First-principles data

r2SCAN meta-GGA run on tetragonal MgCaGe2P4 (I-4) finished: static permittivity = 13
DFT-LDA run on rhombohedral Mg4Te5O3 (R3) (remark: doubtful: the cell and its end members may not have kept one structure) finished: energy of mixing from MgO2 and MgTe2 in the Pa-3 structure = 46.28 meV/atom